First-principles data

Within PBEsol ΔSCF on r2SCAN+rVV10 geometries, a Mo atom (in ClMoO2; bonded to 2 O and Cl, and to O and W of the surface) of the adsorbed product of the step MoO2Cl2 → MoO2Cl* + Cl* on half-monolayer (2×1) phase of O in triply coordinated sites on W(110) (surface coverage 0.88 nm⁻²) (remark: its lab check passed, but had no case like this; its calibration, in a metal, may not carry over; the product may have lower forms; less sure for a transition metal in a compound) is found to have a Mo 3d5/2 core-level binding energy relative to EF (calibrated against one experimental peak) of 229.32 eV.
Within HSE06 on r2SCAN geometries, a Zn atom (bonded to 4 O; 3.40 Å from the defect) at an O vacancy (charge +2; the missing O was bonded to 4 Zn; nearest metals Zn at 2.1 Å, Zn at 2.4 Å, Zn at 2.5 Å, Zn at 2.5 Å and Zn at 3.0 Å) in amorphous Ga-Zn oxide (Ga:Zn = 1:5) (remark: such values missed their lab check; a learned potential made the glass) is found to have a zinc-67 quadrupolar coupling C_Q of -17.6 MHz.
the gas-phase protolysis TaBr5 + PH3 → Ta(PH2)Br4 + HBr was studied in r2SCAN-D4//ωB97X-D3(BJ) (remark: the same calculation in ωB97M-V missed its lab check on transition metals' reaction enthalpies), where its enthalpy of reaction at 298 K equals 79.3 kJ mol⁻¹.
Within LAK on r2SCAN geometries, an In atom (neighbours O at 2.08, 2.17, 2.22, 2.34 and 2.36 Å; H at 1.83 Å; nearest metal Zn at 2.91 Å; 1.83 Å from the defect) at interstitial H (charge -1; as H on metal; nearest metals In at 1.8 Å, In at 1.9 Å, Zn at 2.9 Å, Zn at 3.0 Å and Zn at 3.2 Å) in non-crystalline In-Zn oxide of metal composition In:Zn = 1:1 (remark: such values missed their lab check, which had only other elements; a learned potential made the glass; usually not the lowest form at this charge) is found to have an indium-115 quadrupolar coupling C_Q of -210 MHz and an EFG asymmetry parameter η of 0.80.
F on O's site next to Nb on Zr's site in monoclinic ZrO2 (P21/c) (in its lowest form at each charge) was studied in DFT-HSE06 (remark: the supercell may bias an open shell's anisotropy; not checked against measurements), where its dE_f/dε_∥ ((001) biaxial strain, tension positive, charge state +1, EF = E_VBM) equals 52 meV/% and its formation energy change per unit tensile strain under [100] uniaxial stress, q = +1, EF at the valence band maximum equals 28 meV/%.
Within DFT-r2SCAN, an In atom (bonded to 6 O at 2.10 to 2.64 Å) in non-crystalline In-Zn oxide of metal composition In:Zn = 2:1 (sample 4, generated by quenching, no defect introduced) (remark: such values missed their lab check, which had only other elements; a learned potential made the glass) is found to have an indium-115 quadrupolar coupling C_Q of 136 MHz and an EFG asymmetry parameter η of 0.88.
Within transition-state theory on PBEsol with r2SCAN+rVV10's prefactor, a lone platinum adatom at a close-packed Pt(100) step (remark: the same calculation in r2SCAN+rVV10 missed its lab check on barriers) is found to have an intralayer hop rate per path on the terrace, 25 °C of 1.1e-07 s⁻¹, an intralayer hop rate per path on the terrace, 100 °C of 0.00084 s⁻¹, an intralayer hop rate per path on the terrace, 250 °C of 22 s⁻¹ and an intralayer hop rate per path on the terrace, 400 °C of 6100 s⁻¹.
An O atom (bonded to 1 In and 2 Ga at 1.82 to 2.20 Å) in amorphous InGaZnO_x (In/Ga/Zn molar ratio 1/2/1) (sample 6, generated by quenching, no defect introduced) was studied in DFT-r2SCAN (remark: such values missed their lab check; a learned potential made the glass), where its nuclear quadrupole coupling constant C_Q of ¹⁷O equals 4.08 MHz and its EFG asymmetry parameter η equals 0.60.
Within ωB97M-V/SMD//B3LYP-D4 with no outer waters, [Fe(C2H8N2)2(H2O)2]²⁺(aq) (octahedral, quintet, ligand bound by 4 amine N; ligand, in any protonation state: ethylenediamine) is found to have an energy of the highest occupied molecular orbital of -8.321 eV, an energy of the lowest unoccupied molecular orbital (which may be diffuse) of 0.620 eV, a solvation free energy (continuum model) of -771.3 kJ mol⁻¹ and an electric dipole moment with respect to the center of mass of 1.79 D.
Within LAK on r2SCAN geometries, anatase TiO2 (I41/amd) with a 1.56% Hf fraction on the Ti sublattice (4.6×10²⁰ cm⁻³) (periodically repeated neutral dopants, lattice constants fixed at the undoped r2SCAN values, no SOC) (remark: the same calculation in HSE06 missed its lab check) is found to have a theoretical doping-induced band gap change between the host-like band edges of 0.018 eV.
Within G0W0@ωB97X-D3(BJ)//ωB97X-D3(BJ), gaseous WCl5(OH) (name: pentachloro(hydroxo)tungsten) (remark: not checked against measurements) is found to have an IE of occupied level 1, numbered from the top with degenerate levels merged of 11.1 eV, an IE of occupied level 2, numbered from the top with degenerate levels merged of 11.7 eV, an IE of occupied level 3, numbered from the top with degenerate levels merged of 12.0 eV, an IE of occupied level 4, numbered from the top with degenerate levels merged of 12.2 eV, an IE of occupied level 5, numbered from the top with degenerate levels merged of 12.6 eV and an IE of occupied level 6, numbered from the top with degenerate levels merged of 13.5 eV.
the gas-phase protolysis SiHCl2CH3 + HCl → SiHCl3 + CH4 was studied in transition-state theory with Eckart tunneling on CCSD(T)//ωB97X-D3(BJ) (remark: the same calculation in ωB97M-V missed its lab check on rates), where its log10 of the high-pressure-limit rate constant (cm³ molecule⁻¹ s⁻¹) at 100 °C equals -41.2, its log10 of the high-pressure-limit rate constant (cm³ molecule⁻¹ s⁻¹) at 200 °C equals -35.4, its log10 of the high-pressure-limit rate constant (cm³ molecule⁻¹ s⁻¹) at 300 °C equals -31.5 and its log10 of the high-pressure-limit rate constant (cm³ molecule⁻¹ s⁻¹) at 400 °C equals -28.7.
Na at the coincidence interface of Cu(111) with Ru(0001) (substituting on the most compressed Cu site, one solute atom per 0.72 nm², matched at 13:12 surface cells, rotated by 16.1°, Ru strained by -2.7% and -2.7%) was studied in DFT-r2SCAN (remark: not checked against measurements; an idealized interface, with no sites tried inside the Ru), where its energy change on moving the solute from a substitutional site in bulk Cu to the segregation site equals 0.06 eV.
Within DFT-HSE06, the As_N-Mg_Ga complex in hexagonal GaN (ground-state configuration in each charge state) (remark: the pair may not be bound; not checked against measurements) is found to have a P_min (q = -1, EF at VBM), lowest principal value of the elastic dipole tensor Pij (P > 0 for expansion) of 22.6 eV, an intermediate principal value of the elastic dipole tensor (positive = expansive) for charge state -1, Fermi level at the VBM of 24.4 eV and an elastic dipole tensor, max. principal value (q = -1, EF at VBM, > 0 for expansion) of 24.4 eV.
The C_Al-Mg_Al complex in corundum (Al2O3) (charge +3, C1 symmetry, local vibrational mode: the 3rd highest of 3, mostly of atoms other than the defect's C) was studied in HSE06 at r2SCAN's lattice (remark: its lab check passed, but had no case like this; the ground state's spin is unsure), where its harmonic vibrational frequency equals 1087 cm-1.
An H atom (neighbours Ga at 1.81 Å (which has 4 O), In at 1.96 Å (5 O), In at 2.23 Å (5 O); nearest O at 2.44 and 2.49 Å) at an O vacancy holding one H (charge +1; as H on metal; the missing O was bonded to 3 In and 1 Ga; nearest metals Ga at 2.0 Å, In at 2.1 Å, In at 2.2 Å, In at 2.4 Å and In at 3.6 Å) in amorphous In-Ga oxide (In:Ga = 3:1) was studied in DFT-r2SCAN (remark: such values missed their lab check, which had only other elements; a learned potential made the glass), where its C_Q(²H) equals -0.028 MHz and its EFG asymmetry parameter η equals 0.89.
Al on Si's site next to interstitial Cr in diamond cubic Si (Fd-3m) (charge +1, Cs but nearly C3v symmetry, atom: the defect's Al, with 4 Si and 1 Cr as neighbours) was studied in DFT-r2SCAN (remark: a nearby empty level may soften the modes too much), where its Einstein frequency along the stiffest axis (all other atoms fixed) equals 438 cm-1, its single-atom vibrational frequency along the axis of intermediate stiffness with all other atoms frozen equals 269 cm-1, its lowest principal Einstein frequency of the atom with the rest of the lattice held fixed equals 221 cm-1 and its Einstein wavenumber ν̃_E in the stiffest direction with the remaining atoms held fixed (supercell of 64 sites, one k-point) equals 445 cm-1.
Within ωB97M-V//ωB97X-D3(BJ), gaseous NMe2 (name: dimethylaminyl radical) (remark: spin-contaminated) is found to have a cation energy change on optimisation from the neutral molecule's geometry (cation isomerises) of -3.82 eV.
Within DFT-r2SCAN, P substituting for Al at the Σ5 (210)[001] symmetric tilt grain boundary in RuAl with the CsCl structure (site of lowest segregation energy, one solute atom per 1.19 nm²) is found to have a shortest P-Ru distance from the solute of 2.31 angstrom, a shortest P-Al distance from the solute of 2.66 angstrom and a Voronoi cell volume of the P solute of 11.5 Å3.
Within transition-state theory on ωB97M-V//r2SCAN+rVV10, the reaction Ga(CH3)3(g) + H* → Ga(CH3)2* + CH4(g) (exchange with a surface group; the molecule's C atom bonds to the surface group's H atom, and the rest of the molecule stays on the surface) at a surface P atom on H-covered GaP(001)-2×2 (one H on each dimer, 1.18 nm² cell) (remark: not checked against measurements) is found to have a log10 of the rate in s⁻¹ per unoccupied site for gas-phase reactant at 1 Torr crossing the barrier at 400 °C of -2.8, a log10 of the rate in s⁻¹ per unoccupied site for gas-phase reactant at 1 Torr crossing the barrier at 550 °C of -2.3, a log10 of the rate in s⁻¹ per unoccupied site for gas-phase reactant at 1 Torr crossing the barrier at 700 °C of -1.9, a log10 k_ads→TS (k in s⁻¹) at 400 °C of 3.6, a log10 k_ads→TS (k in s⁻¹) at 550 °C of 5.2 and a log10 k_ads→TS (k in s⁻¹) at 700 °C of 6.3.
Within RPBE on r2SCAN+rVV10 geometries, single Mg atom on free-standing monolayer 1H-MoSe2 with a V_MoSe3 vacancy complex (one Mo and three neighbouring Se, cut from the upper face) (remark: not checked against measurements; leaving the opening costs more) is found to have a permeation barrier through the sheet from the upper side, relative to the adsorption site where the atom lands of 0.31 eV and a permeation barrier through the sheet from the lower side, relative to the adsorption site where the atom lands of 0.02 eV.
Within PBEsol on HSE06 geometries, the In_Hf-Sn_Hf complex in monoclinic HfO2 (charge 0, spin 1/2, about C1 symmetry, nucleus: In with 7 O at 2.10 to 2.38 Å, part of the defect, 2.22 Å from the atom with the most spin) (remark: a lower, rearranged state exists) is found to have a NQCC of ¹¹⁵In of 90.3 MHz and an integrated spin magnetization in the atom's Voronoi volume of -0.004 electrons.
Within r2SCAN+rVV10, Sb_2 supported on the 0.25 ML (2×2) phase of hcp-bound O on Ru(0001) (remark: the slab's magnetism may be an artefact; this method missed its lab check; reactions weren't searched for, so a lower one may exist) is found to have a ΔE (surface-bond-breaking vs lowest-energy intact configuration) of -0.25 eV.
Within r2SCAN with half a core hole, an O atom (neighbours Zn at 1.89 Å (which has 3 O), Zn at 1.95 Å (4 O), Zn at 2.10 Å (5 O), In at 2.19 Å (5 O)) in non-crystalline In-Zn oxide of metal composition In:Zn = 1:5 (sample 6, generated by quenching, no defect introduced, smeared by 1 eV, energy axis anchored to the peak position measured for ZnO) (remark: such values missed their lab check; a learned potential made the glass) is found to have a photon energy at which the O K-edge absorption cross section first reaches 0.25 Mb of 531.65 eV, a center of gravity of the O K-edge absorption from 528 to 548 eV of 538.82 eV, a location of the 1st of 4 maxima in the O K-edge absorption cross-section of 534.8 eV, an energy of the 2nd of 4 peaks in the O K-edge XANES of 537.1 eV, a position of the 3rd of 4 oxygen K-edge X-ray absorption peaks of 538.8 eV and a position of the 4th of 4 absorption peaks at the O K edge of 541.0 eV.
N-substituted o-ZrO2 (Pca2₁, polar) with N on 3.12% of anion sites and compensating vacancies on 1.56% of O sites (epitaxially matched to polar-phase (001) at 0% in-plane biaxial strain, oriented to minimize its own energy, Zr32O61N2 cell) was studied in r2SCAN+rVV10, where its V/N_cation equals 34.02 Å3 and its σ∥ (mean in-plane stress, tensile positive) equals 0.0 GPa.
Within DFT-HSE06, Fe on Ti's site in rutile TiO2 (P42/mnm) is found to have a nearest-neighbour Fe–O distance, charge state -2 of 2.04 angstrom and a Δr(Fe) from the lattice site, q = -2 of 0.00 angstrom.
Within PBE0-D3(BJ) on r2SCAN+rVV10 geometries, the reaction Sn-O + NH3 → Sn-NH2 + H-O of one molecule with one Sn-O bond in amorphous ZnSnO3 (at one 1.96 Å bond picked for a low transition state, with the attacked Sn bonded to 5 O, and the leaving O to 1 Sn and 2 Zn at angles of 110° and 112° to the bond) (remark: barely checked against measurements; a learned potential made the glass; other bonds change too; probably about 0.2 eV too low, to judge by coupled cluster on molecules; the search is unsure in glasses with a metal; the attacked bond doesn't fully break; a higher saddle may lie on the way) is found to have a reaction barrier measured from the molecule's most stable state beside the bond of 0.50 eV.
An O atom (bonded to 3 In and 1 Ga; 3.44 Å from the defect) at an O vacancy (charge 0; the missing O was bonded to 1 In, 1 Ga and 1 Zn; nearest metals Ga at 1.6 Å, In at 1.6 Å, Zn at 2.0 Å, In at 3.3 Å and Zn at 3.4 Å) in amorphous InGaZnO_x (In/Ga/Zn molar ratio 2/1/2) was studied in DFT-r2SCAN (remark: such values missed their lab check; a learned potential made the glass), where its nuclear quadrupole coupling constant C_Q of ¹⁷O equals 2.50 MHz and its EFG asymmetry parameter η equals 0.49.
Within PBEsol ΔSCF on r2SCAN+rVV10 geometries, an N atom (in C4H13N2O3Si; bonded to 2 C and Si; accepting an H bond from O) of the adsorbed product of the step O-SiH(NMe2)2* + O3 → O-Si(NMe2)2(OOOH)* (earlier: SiH(NMe2)3 binds at O-H and loses NMe2 as HNMe2) on hydroxylated α-cristobalite SiO2(101) (single silanols, 4.9 OH/nm²) (surface coverage 0.61 nm⁻²) (remark: its lab check passed, but had no case like this; the product may have lower forms) is found to have a N 1s core ionization energy (relative to the vacuum level of the surface with no adsorbate, calibrated using one experimental peak) of 404.75 eV.
Within DFT-HSE06, an added F atom (bonded to 1 Al at 1.83 Å and 1 Ga at 1.95 Å with an angle of 133°; 0.7 Å into the amorphous In3GaZn2O8 from the interface) at an O vacancy with added 2 F (charge 0; 0.7 Å into the amorphous In3GaZn2O8 from the interface) in a stack of a-Al2O3/a-In3GaZn2O8 stack (remark: one small model of the interface) is found to have a net charge on F from ground-state IAO population analysis of -0.50 e.
An ordered monolayer of C6H6O (R-OH → RO* + H*, R = phenyl, H* on a surface anion) on unfunctionalized MgO(100) (packing density 3.79 molecules/nm², 2 per supercell) was studied in rev-vdW-DF2 (remark: this kind of calculation missed its lab check; such changes were mostly too negative; protons moved, so the layer isn't quite the equation's product), where its work function shift relative to the uncoated surface, from the vacuum potential step in the absence of band bending equals 0.68 eV.
A surface Ga atom (bonded to 3 As, and to C of the adsorbate; 0.7 Å below the adsorbate-free surface's top heavy atom) beside intact adsorbed CO on clean (110)-oriented In0.5Ga0.5As surface (surface coverage 0.69 nm⁻²) was studied in PBEsol ΔSCF on r2SCAN+rVV10 geometries (remark: its lab check passed, but had no case like this; the alloy is an ordered stand-in), where its Ga 2p3/2 CLS relative to the substrate component equals 0.24 eV.